First-principles data

* IrSi (iridium silicide) (Pnma, orthorhombic), Ir_Si-V_Si pair: RPBE (remark: the same calculation in r2SCAN missed its lab check on diffusion in compounds; the perfect crystal would probably distort at 0 K; a lower path may exist; the crystal distorts easily, so it may depend on the cell; may not be converged with the cell's size) Q$_a$ (E$_f$ + E$_m$), stoichiometric crystal at 300 °C 4.51 eV, activation enthalpy for diffusion parallel to c, ΔH$_f$ + ΔH$_m$, at stoichiometry and 300 °C 4.51 eV
* Si vacancy on Si-terminated fluorite NiSi2(111), most stable termination, unreconstructed: PBEsol (remark: the same calculation in r2SCAN missed its lab check on pure metals' adatoms; which defect holds an off-stoichiometry is unsure; this ideal face wouldn't be stable in equilibrium) effective diffusion barrier, formation energy plus migration barrier, stoichiometric crystal at 300 °C 1.81 eV